| Formula | Symmetry | Theory | Calculated Eg (G0W0, no excitonic correction) [eV] |
|---|---|---|---|
| rosiaite-type SrSb2O6 | - | G0W0 from r²SCAN, before the exciton | 5.78 |
| Zn2BaO3 | #71 | G0W0 from r²SCAN, before the exciton | 3.54 |